Formula; Symmetry; System; Theory; Remark; Surface energy [J/m2]
Co₃Ni; R3̄m, #166; (112̄0)-oriented surface, 4.9 Å thick layer; vdW-DF-C09; doubtful: it includes the strain energy of another functional's geometry; 3.27
Ba₃FeSb₂O₆; P3̄m1, #164; (101̄0)-oriented surface, 5.0 Å thick layer; PBEsol; not the ground state; 0.67
Sr2Cu; I4/mcm; (100) surface, 11.4 Å film; HSE06; doubtful: it includes the strain energy of another functional's geometry; 0.36
TiV₄Pt₅; P4/mmm, #123; (110)-oriented surface, 7.6 Å thick layer; HSE06; doubtful: it includes the strain energy of another functional's geometry; 2.78
MgZn₂O₃; C222₁, #20; (110)-oriented surface, 8.6 Å thick layer; LDA; doubtful: it includes the strain energy of another functional's geometry; 2.09
ZrNiAl; P6̄2m, #189; (101̄0)-oriented surface, 17.8 Å thick layer; PBEsol; -; 2.32
Ba₃Al₂Ge₄; C2/m, #12; (010)-oriented surface, 4.3 Å thick layer; r2SCAN; doubtful: it includes the strain energy of another functional's geometry; 0.79
Mg₃La₃AuIn₂; P6̄2m, #189; (101̄0)-oriented surface, 13.3 Å thick layer; BLYP; doubtful: it includes the strain energy of another functional's geometry; 0.80